First-principles data

* (110) B2 CoFe surface, t<sub>film</sub> = 10.0 Å: DFT-PBE mean nearest-neighbour distance 2.424 Å, height difference between the highest and lowest nuclei in the film 8.072 Å, minimum nearest-neighbour distance 2.364 Å
* LuF<sub>3</sub> (lutetium(III) fluoride) (#164): HSE06@PBE calculated band gap 9.85 eV
* In<sub>2</sub>Ga<sub>9</sub>GeAs<sub>12</sub> (#8), dopants close together: r²SCAN+D3(BJ) (remark: doubtful: it includes the strain energy of another functional's geometry) energy change ΔE on forming the pair from isolated defects -0.050 eV
* (010) beta-NaFeO2-type lithium selenoindate surface, t<sub>film</sub> = 8.4 Å: DFT-PBEsol calculated minimum vertical band gap 1.896 eV; vs experimental value: bulk LiInSe2 (orthorhombic, Pna21): band gap 2.86 eV (direct)
* (100) ordered Mg<sub>0.5</sub>Zn<sub>0.5</sub>O surface (#65), t<sub>film</sub> = 11.6 Å: DFT-PBE (remark: doubtful: it includes the strain energy of another functional's geometry) E<sub>surf</sub> 3.00 J/m²
* (10-10) In<sub>3</sub>Al<sub>3</sub>P<sub>3</sub>Sb<sub>2</sub>As surface (#157), t<sub>film</sub> = 18.9 Å: RPBE+D3 valence band maximum below the vacuum level 4.35 eV
* ordered Sn<sub>0.0625</sub>Ge<sub>0.0625</sub>Si<sub>0.875</sub> (#38): PET-MAD-S 1.6 (machine-learned potential) G<sub>VRH</sub> 50.73 GPa, polycrystalline Young's modulus (Hill) 126.1 GPa, maximum phonon frequency at Γ (simulation cell) 503.7 cm-1, alloy formation enthalpy from the Pmm2 parent compounds GeSi<sub>7</sub> and SnSi<sub>7</sub> 3.927 meV atom⁻¹
* ordered PtGe<sub>0.5</sub>Si<sub>0.5</sub> (#4): PET-MAD-S 1.6 (machine-learned potential) (remark: doubtful) volume 15.7 Å³ per atom
* (110) WCoCuAl surface (#99), t<sub>film</sub> = 7.9 Å: DFT (LDA) (remark: doubtful) work function Φ 4.78 eV
* (100) ordered Ge<sub>0.25</sub>Si<sub>0.75</sub> surface (#10), 19.2 Å film with H-terminated surfaces: DFT-PBE electron affinity (EA) 3.89 eV
* Li (elemental lithium) (#229): DFT-PBE unit cell dimension a 3.437 Å; vs experimental value: a = 3.5 Å (bcc, 298 K)
* ZrO2 (P42/nmc), Hf substituting for Zr, 1 in 8: HSE06@PBE calculated largest energy gap near the Fermi level 6.131 eV, calculated gap between the highest occupied and lowest unoccupied levels 6.131 eV; vs experimental value: undoped ZrO2 (tetragonal, P42/nmc): band gap 5.8 eV
* ordered Cd<sub>0.5</sub>Zn<sub>0.5</sub>S<sub>0.2</sub>Te<sub>0.8</sub> (#1), neutral Cd vacancy defect (Vac<sub>Cd</sub>) (site 4 of 5), relative to the pure elements, supercell of 40 atoms: PBE+D3 (remark: doubtful: it includes the strain energy of another functional's geometry) defect formation energy 1.91 eV
* (11-20) Pb<sub>4</sub>SnSe<sub>3</sub>Te<sub>2</sub> surface (#160), t<sub>film</sub> = 8.9 Å: DFT-PBE calculated minimum vertical band gap 1.039 eV
* MoSeTe (Pm), Cl substituting for Se (site 1 of 4), 1 in 8: r²SCAN+D3(BJ) energy of substitution -0.66 eV
* ordered MgSn<sub>0.5</sub>Ge<sub>2.5</sub>O<sub>4</sub> (#6): DFT-PBEsol (remark: doubtful) direction-averaged hole mass m<sub>h</sub> (harmonic mean) 1.166 mₑ
* sulvanite copper niobium selenide, Re-on-Nb substitution (Re<sub>Nb</sub>), 1 of 4 replaced: PET-OMat-S (machine-learned potential) energy of substitution 3.21 eV
* (100) BaAl<sub>4</sub> surface (#139), t<sub>film</sub> = 11.3 Å: DFT (r2SCAN) (remark: doubtful: it includes the strain energy of another functional's geometry) E<sub>surf</sub> 0.82 J/m²
* diamond cubic Si (Fd-3m): DFT-PBEsol calculated band gap 0.47 eV; vs experimental value: band gap 1.12 eV (adamantine, 300 K)
* HfPtBi (I4mm): SevenNet-0 (machine-learned potential) G<sub>VRH</sub> 22.22 GPa, polycrystalline Young's modulus (Hill) 61.71 GPa, elastic constant C<sub>11</sub> 139.6 GPa, elastic constant C<sub>12</sub> 96.51 GPa, elastic constant C<sub>13</sub> 78.96 GPa, elastic constant C<sub>33</sub> 90.00 GPa
* TiWAs<sub>2</sub> (#44), neutral W vacancy defect (Vac<sub>W</sub>), in-plane biaxial strain of +1%, (010)-oriented ({100} in the tetragonal setting), supercell size 36 atoms, elemental reference states: DFT-PBEsol defect formation energy 1.46 eV
* ordered Hf<sub>0.5</sub>Zr<sub>0.5</sub>Mn<sub>2</sub> (#186): DFT-PBEsol volume 13.6 Å³ per atom
* WO3 (P4/nmm), neutral O vacancy (next to 1 W), 32-atom cell, O-rich: DFT-PBEsol defect formation energy 3.87 eV
* Hf<sub>3</sub>Se<sub>5</sub>Te (#8), two-dimensional crystal, 1-layer: PBE+D3(BJ) ΔH<sub>f</sub> -1.14 eV/atom